compound; symmetry; system; functional; remark; result
Zn3CdSeTe3; P3m1; under 3 GPa; r²SCAN; -; average volume per atom 27.1 A^3/atom
Hf2WTaO8 (hafnium tungsten tantalum oxide); Cmmm; biaxial ε∥ = -3%, (001) plane; LDA; doubtful; energy difference ΔE with respect to the unstrained lattice 23.94 meV/atom
WSTe; P3m1; with the lattice vectors of HfSTe; rVV10; doubtful; density of electronic states g(E) within roughly 0.2 eV on either side of the Fermi level 0.509 states/eV per atom
BaCa2Co6O12 (barium calcium cobalt oxide); P-6; -; r²SCAN; -; maximum spin magnetic moment on a single atom 2.880 μB